Simulation summary

* orthorhombic SrPbO3(121) surface (No. 62): r2SCAN meta-GGA ionization potential 6.29 eV
* Ag2ZnIn2S5 (No. 8): an optimally tuned hybrid (PBE-based, with a spin-orbit correction) theoretical Eg^dir − Eg (optimally tuned hybrid) 0.00 eV